Q: What does LAK on r2SCAN geometries give for an In atom (bonded to 4 O; to 6 O without the defect; 2.81 Å from the defect) at interstitial H (charge -1; as H on metal; nearest metals Zn at 1.7 Å, In at 2.0 Å, Zn at 2.7 Å, In at 2.8 Å and Zn at 2.9 Å) in amorphous indium zinc oxide with an atomic In:Zn ratio of 1:2 (remark: such values missed their lab check, which had only other elements; a learned potential made the glass; usually not the lowest form at this charge; includes a lasting rearrangement of the glass)?
A: The ¹¹⁵In C_Q is -417 MHz.

Task: estimate the LAK on r2SCAN geometries result for an In atom (bonded to 5 O; 2.70 Å from the defect) at interstitial H (charge -1; as H on metal; nearest metals Zn at 1.8 Å, In at 1.8 Å, In at 2.7 Å, Zn at 3.3 Å and Zn at 3.3 Å) in a-In–Ga–Zn–O with cation ratio In:Ga:Zn = 3:2:1 (remark: such values missed their lab check, which had only other elements; a learned potential made the glass; usually not the lowest form at this charge).
Answer: ¹¹⁵In C_Q 202 MHz

Task: estimate the HSE06 on r2SCAN geometries result for an In atom (bonded to 6 O; 3.98 Å from the defect) at an O vacancy with one H 3.5 Å away (charge -1; as H on metal; the missing O was bonded to 2 In and 1 Ga; the metals nearest to the vacant site are In at 1.7 Å, In at 1.8 Å, In at 2.1 Å, In at 3.0 Å and In at 3.6 Å) in a-In–Ga–Zn–O with cation ratio In:Ga:Zn = 4:1:1 (remark: such values missed their lab check, which had only other elements; a learned potential made the glass; it may ionize in a larger cell; metals trap two of the electrons, and in HSE06 such forms are almost never as stable as charge +1).
Answer: ¹¹⁵In C_Q 177 MHz

Q: What does LAK on r2SCAN geometries give for an In atom (bonded to 6 O at 2.07 to 2.37 Å) in glassy In2O3 (defect-free, quenched sample 6) (remark: such values missed their lab check, which had only other elements; a learned potential made the glass)?
A: The ¹¹⁵In C_Q is -122 MHz.

Task: estimate the r2SCAN result for an In atom (bonded to 5 O; to 6 O without the defect; 3.66 Å from the defect) at interstitial H (charge -1; as H on metal; nearest metals In at 1.8 Å, In at 2.8 Å, Zn at 2.9 Å, Ga at 3.2 Å and In at 3.2 Å) in a-In–Ga–Zn–O with cation ratio In:Ga:Zn = 10:1:1 (remark: such values missed their lab check, which had only other elements; a learned potential made the glass; usually not the lowest form at this charge; includes a lasting rearrangement of the glass).
Answer: ¹¹⁵In C_Q -213 MHz and ηQ 0.69

Task: estimate the r2SCAN with semicore states result for an In atom (bonded to 6 O at 2.09 to 2.33 Å) in amorphous In-Zn oxide (In:Zn = 2:1) (defect-free, quenched sample 3) (remark: such values missed their lab check, which had only other elements; a learned potential made the glass).
Answer: ¹¹⁵In C_Q 199 MHz

Task: estimate the HSE06 on r2SCAN geometries result for an In atom (bonded to 6 O; 3.30 Å from the defect) at interstitial H (charge -1; as a hydroxyl; nearest metals Ga at 2.5 Å, In at 2.5 Å, In at 2.9 Å, In at 2.9 Å and Ga at 2.9 Å) in amorphous indium gallium oxide with an atomic In:Ga ratio of 2:1 (remark: such values missed their lab check, which had only other elements; a learned potential made the glass; metals trap two of the electrons, and in HSE06 such forms are almost never as stable as charge +1; includes a lasting rearrangement of the glass).
Answer: ¹¹⁵In C_Q -349 MHz

Task: estimate the r2SCAN result for an In atom (neighbours O at 2.05, 2.11, 2.15 and 2.18 Å; H at 1.77 Å; nearest metal Zn at 3.18 Å; 1.77 Å from the defect) at interstitial H (charge -1; as H on metal; nearest metals In at 1.8 Å, In at 2.0 Å, Zn at 2.5 Å, Zn at 2.7 Å and In at 2.9 Å) in a-In–Ga–Zn–O with cation ratio In:Ga:Zn = 5:1:3 (remark: such values missed their lab check, which had only other elements; a learned potential made the glass; usually not the lowest form at this charge; the sign means little, as η is near 1).
Answer: ¹¹⁵In C_Q -350 MHz and ηQ 0.91

Task: estimate the LAK on r2SCAN geometries result for an In atom (with a share of the trapped electrons; neighbours O at 2.13, 2.15, 2.18 and 2.20 Å; nearest metal In at 2.77 Å; 2.04 Å from the defect) at an O vacancy with one H 2.6 Å away (charge -1; as H on metal; the missing O was bonded to 3 In; the metals nearest to the vacant site are In at 1.5 Å, In at 2.0 Å, In at 2.3 Å, Ga at 3.1 Å and Zn at 3.2 Å) in a-In–Ga–Zn–O with cation ratio In:Ga:Zn = 2:3:1 (remark: such values missed their lab check, which had only other elements; a learned potential made the glass; metals trap two of the electrons, and in HSE06 such forms are almost never as stable as charge +1).
Answer: ¹¹⁵In C_Q 181 MHz and ηQ 0.36

Q: What does HSE06 on r2SCAN geometries give for an In atom (bonded to 5 O; 3.78 Å from the defect) at interstitial H (charge -1; as a hydroxyl; nearest metals Ga at 2.3 Å, Ga at 2.6 Å, In at 2.6 Å, Ga at 2.7 Å and In at 2.7 Å) in amorphous In-Ga oxide (In:Ga = 1:1) (remark: such values missed their lab check, which had only other elements; a learned potential made the glass; metals trap two of the electrons, and in HSE06 such forms are almost never as stable as charge +1; includes a lasting rearrangement of the glass)?
A: The ¹¹⁵In C_Q is 199 MHz.

Task: estimate the r2SCAN result for an In atom (bonded to 5 O; 3.89 Å from the defect) at an O vacancy (charge +2; the missing O was bonded to 1 In and 2 Ga; nearest metals Ga at 2.0 Å, In at 2.6 Å, Zn at 2.8 Å, Ga at 2.8 Å and Ga at 3.2 Å) in amorphous InGaZnO4 of low density (5.24 g/cm³) (remark: such values missed their lab check, which had only other elements; a learned potential made the glass; includes a lasting rearrangement of the glass).
Answer: ¹¹⁵In C_Q 239 MHz and ηQ 0.69

Q: What does LAK on r2SCAN geometries give for an In atom (bonded to 5 O; 2.84 Å from the defect) at an O vacancy with one H 4.0 Å away (charge -1; as H on metal; the missing O was bonded to 2 In and 2 Zn; the metals nearest to the vacant site are In at 1.3 Å, In at 1.7 Å, In at 2.8 Å, Zn at 3.8 Å and Ga at 3.8 Å) in amorphous In-Ga-Zn oxide (In:Ga:Zn = 3:1:2) (remark: such values missed their lab check, which had only other elements; a learned potential made the glass; metals trap two of the electrons, and in HSE06 such forms are almost never as stable as charge +1)?
A: The ¹¹⁵In C_Q is 431 MHz.